According to ωB97M-V//ωB97X-D3(BJ), the gas-phase abstraction SiH(CH3)3 + OH → Si(CH3)3 + H2O (remark: this method missed its lab check on activation energies) has a ΔH‡(298 K) relative to separated reactants on the doublet surface of -9.2 kJ mol⁻¹. At the transition-state theory on HSE06-D3(BJ)//r2SCAN+rVV10 level, the reaction O-H* + ZnCl2 → O-ZnCl* + HCl (first ligand exchange) on hydroxylated β-Ga2O3(010), with 5.8 terminal OH and 5.8 bridging OH per nm² (1.37 nm² cell) (remark: r2SCAN+rVV10 missed its lab check on barriers; a higher saddle may lie on the way; a lower path may exist; the saddle covers only a later part of the step) shows a log10(k/s⁻¹) from the start of the reaction path at 100 °C of -0.9, a log10(k/s⁻¹) from the start of the reaction path at 200 °C of 2.1, a log10(k/s⁻¹) from the start of the reaction path at 300 °C of 4.0 and a log10(k/s⁻¹) from the start of the reaction path at 400 °C of 5.4. According to PBE0-D3(BJ), the gas-phase reaction ZrCp2(OiPr)2 → ZrCp2(OH)(OiPr) + propene (remark: not checked against measurements) has a ΔH‡_298K for a single step of 256.4 kJ mol⁻¹ and a ΔS^‡ for one step at 298 K, 1 bar of 10 J/(mol K). According to CCSD(T) with measured sublimation enthalpies and rev-vdW-DF2's formation energy of the solid, the reaction 2 RuCp2(g) + 3 SiH2I2(g) → Ru2Si3(s) + 10 C2H2(g) + 3 H2(g) + 3 I2(g) has a ΔH_rxn(298 K) of 19.81 eV. According to DD-PBE0 on HSE06 geometries, Zn on Si's site next to interstitial F in diamond cubic Si (space group Fd-3m) (charge +1, spin 1, about Cs symmetry) (remark: the ground state is unsure; not fully relaxed; sensitive to the k-mesh) has a total spin population on the F atoms of 0.02 electrons, a total spin population on the Si atoms of 1.78 electrons and a total spin population on the Zn atoms of 0.20 electrons. According to r2SCAN+rVV10, the reaction C11H19O2* + H2 → Hthd + H* at a full inhibitor layer of 2,2,6,6-tetramethyl-3,5-heptanedione (enol) (bound by Hthd → C11H19O2* + ½ H2; 1.3 per nm²) on clean (111) facet of Cu (surface cell area 1.48 nm²) has a H–O separation at the saddle point for the bond that forms of 1.22 Å, a transition-state distance of the cleaved H-H bond of 1.04 Å, a smallest of the 5 scissile oxygen–copper bond distances at the transition state of 2.02 Å, a longest oxygen–copper distance in the transition state among the 5 such bonds broken in the reaction of 3.70 Å, a lower bound on the imaginary frequency along the reaction coordinate at the transition state of 1068 cm⁻¹ and a ZPE contribution to the energy of the transition state measured from the separated reactants of 0.06 eV. According to TASK on r2SCAN geometries, C-doped Si3Ge (P-4m2, 1.5×10²¹ cm⁻³, 12.5% of Ge sites substituted) (chemically ordered alloy, periodic neutral impurities, r2SCAN lattice of the undoped host, spin-orbit coupling neglected) (remark: not checked against measurements) has a shift of the valence band maximum on doping, referenced to the host atomic cores of -0.034 eV, a VBM spectral weight of 91 %, a projection of the VBM state onto C of 2.5 %, a CBM energy of the doped crystal relative to the pristine CBM, after alignment at the host cores of -0.018 eV, a conduction-band-edge spectral weight after doping of 90 % and a C-projected weight of the conduction-band edge of 4.7 %. According to HSE06 ΔSCF on r2SCAN geometries, an O atom (of a hydroxyl; neighbours Ga at 1.81 Å (which has 4 O), Zn at 1.98 Å (4 O); H at 0.966 Å; 0.97 Å from the defect) at interstitial H (charge +1; as a hydroxyl; nearest metals Ga at 2.4 Å, Zn at 2.6 Å, Ga at 3.2 Å, In at 3.2 Å and Ga at 3.4 Å) in amorphous InGaZnO4 of low density (4.75 g/cm³) (remark: a learned potential made the glass; includes a lasting rearrangement of the glass; without the cell's charged background, about 0.2 eV higher per unit of positive charge) has a XPS chemical shift ΔE_b of the O 1s level relative to its mean in the defect-free film of 1.67 eV. At the BEEF-vdW on rescaled rev-vdW-DF2 geometries level, outward diffusion of F at the stepped Mo(321) surface (1.8 F atoms/nm², from its most stable site up to 2.15 Å deep to that on the surface) (remark: not checked against measurements; a host atom moved far off its site) shows an effective barrier for the overall process, ZPE not included of 0.34 eV. According to hybrid DFT (HSE06), the Cl_O defect in a-In-Ga-Zn-O with a cation ratio of In:Ga:Zn = 1:2:1 (at an O site with original bond lengths of 1.93, 1.94 and 2.01 Å (Zn–O) and 2.02 Å (Ga–O)) (remark: a learned potential made the glass; not checked against measurements; one site in one model) has an energy change on filling the oxygen vacancy from ½Cl2 (charge 0 before and +1 after, Fermi level at the conduction band edge, negative if favourable) of -2.62 eV and an energy change on filling the oxygen vacancy from ½Cl2 (charge +2 before and +1 after, Fermi level at the conduction band edge, negative if favourable) of -2.36 eV. According to r2SCAN-D4//ωB97X-D3(BJ), the gas-phase activation of CH3CH2I by Ir(acac)(CO)2 to give the oxidative-addition product Ir(C2H5)(acac)I(CO)2 (acac: acetylacetonate) (remark: the same calculation in ωB97M-V missed its lab check on transition metals' reaction enthalpies; the path may end in a higher isomer of the product) has a ΔH_rxn at 298 K of -76.3 kJ mol⁻¹. According to optB88-vdW//rev-vdW-DF2, CF2O on W(110) (remark: the same calculation in rev-vdW-DF2 missed its lab check; some starts fell apart, so it may be short-lived) has an energy of adsorption (negative = exothermic) of -1.35 eV and an E_form using H2O, CH4, HF and H2 gases as references of 1.33 eV. According to transition-state theory on rev-vdW-DF2//r2SCAN+rVV10, the reaction Hf(NMe2)4 → Hf(NMe2)3* + NMe2* (Hf(NMe2)4 = tetrakis(dimethylamido)hafnium) on clean amorphous HfO2 (surface cell area 1.19 nm², p = 10 Pa) (remark: this method missed its lab check on sticking probabilities; one patch of a glass that a learned potential made; other bonds change too; the adsorbed molecule has a nearly broken bond) has a log₁₀ of the net reaction rate per surface site (s⁻¹) at 150 °C, side reactions ignored of 4.1, a log₁₀ of the net reaction rate per surface site (s⁻¹) at 250 °C, side reactions ignored of 4.1, a log₁₀ of the net reaction rate per surface site (s⁻¹) at 350 °C, side reactions ignored of 4.0 and a log₁₀ of the net reaction rate per surface site (s⁻¹) at 450 °C, side reactions ignored of 4.0. According to DFT (r2SCAN), an In atom (bonded to 5 O; 3.26 Å from the defect) at interstitial H (charge +1; as a hydroxyl; nearest metals Zn at 2.5 Å, Zn at 2.6 Å, In at 2.8 Å, Zn at 2.9 Å and Zn at 3.0 Å) in amorphous indium gallium zinc oxide with an atomic ratio of In:Ga:Zn = 2:1:2 (remark: such values missed their lab check, which had only other elements; a learned potential made the glass) has a quadrupole coupling constant C_Q of ¹¹⁵In of -97 MHz and a quadrupolar asymmetry of 0.67. According to DD-RSH-CAM, K on Al's site in InAl7N8 (space group Cm) (an ordered alloy, on the 2a site with 4 N neighbours at a mean 1.91 Å) (remark: a lower state may be missing) has a trap level E_t − E_v (-/2-) of 2.58 eV and a trap depth E_c − E_t (-/2-) of 2.64 eV. At the transition-state theory on r2SCAN+rVV10 level, WF6 adsorbed on a full inhibitor layer of butanethiol (bound by BuSH → C4H9S* + ½ H2; 5.6 per nm²), less one molecule per cell, on bare TiN(100) surface (surface cell area 1.78 nm², p = 10 Pa) (remark: not checked against measurements; it binds more strongly between the inhibitors; the reference layer relaxed to a lower form; with estimated vibrations) shows a common logarithm of the fraction of sites occupied by the intact molecule at equilibrium at 400 °C, disregarding reactions of -7.9.